Calculated properties

1. BaCuAs [P2$_{1}$3], (001) slab, 13.2-Å-thick slab: HSE06 calculated min. direct gap 1.529 eV
2. ZrSnS$_{4}$ [Cm], ultrathin sheet, 1-layer-thick film: HSE06+D3 calculated min. direct gap 1.848 eV
3. HCdOF, (010) thin film, thickness ≈ 11 Å, indices referred to the ordered cell, Cl substituted for the outermost F: N12-SX calculated min. direct gap 3.592 eV
4. SnAt$_{2}$ [P6$_{3}$mc]: N12-SX calculated min. direct gap 1.558 eV, reciprocal of the direction-averaged inverse hole effective mass 0.458 mₑ
5. In$_{2}$AsBi [I$\bar{4}$2d], (110) slab, 6.9-Å-thick slab: PBEsol+D3 (remark: doubtful: the gap is so narrow that the bands may be crossed or inverted) calculated min. direct gap 0.341 eV
6. CaPdBN [P4/nmm], (100) slab, 13.1-Å-thick slab: HISS calculated min. direct gap 0.506 eV
7. AlAsO$_{4}$ (aluminum arsenate) [Cmmm], (100) slab, 6.0-Å-thick slab: HSE12 calculated min. direct gap 1.369 eV
8. W2SeTe3 [Cm]: r2SCAN+rVV10 calculated min. direct gap 1.126 eV
9. NaRaIrH$_{6}$ [F$\bar{4}$3m], (110) slab, 5.6-Å-thick slab: r2SCAN calculated min. direct gap 3.667 eV
10. Pb$_{5}$SSe$_{2}$Te$_{2}$ [I4mm], (010) slab, 9.3-Å-thick slab: PBEsol calculated min. direct gap 0.620 eV
11. SnGeSeTe [Cc], (010) slab, 12.6-Å-thick slab: HISS calculated min. direct gap 0.963 eV
12. Zr2SSe2Te [Cm], sheet, 1 layer: r2SCAN+D3(BJ) calculated min. direct gap 0.357 eV
13. InGa4PAs4 [Imm2], (010) surface, 6.0 Å film: HSE06 calculated min. direct gap 1.346 eV
14. Cd$_{2}$HgZn$_{2}$Se$_{5}$ [R3m]: HISS calculated min. direct gap 1.416 eV, reciprocal of the direction-averaged inverse hole effective mass 0.304 mₑ
15. CrP$_{4}$ (chromium tetraphosphide) [C2/c]: HISS (remark: doubtful) calculated min. direct gap 0.869 eV
16. In3PSb2 [Cm], (010) surface, 6.7 Å film: HSE06 calculated min. direct gap 1.056 eV